With SevenNet-0 (machine-learned potential), we obtain for Y2Zr2BiSb in I4mm a ΔE relative to the Cmcm configuration of -1.886 meV per atom.